According to PBE, WTaSi4 [Cmme] has a cell volume per atom of 14.3 Å³ per atom.